First-principles data

| crystal | method | adatom–Ir bond length (shortest) at the lowest-barrier diffusion transition state [angstrom] | height above the topmost atom of the clean surface at the saddle point of the lowest-barrier hop [angstrom] | Bader charge at the transition state of the lowest-barrier hop [e] | adatom spin moment magnitude (Hirshfeld) at the lowest-barrier hopping saddle point [Bohr magnetons] |
|---|---|---|---|---|---|
| isolated Ta(ads) on biaxially strained Ir(111) (ε = −3%, compressive) | r2SCAN+rVV10 | 2.33 | 1.90 | 1.22 | 0.00 |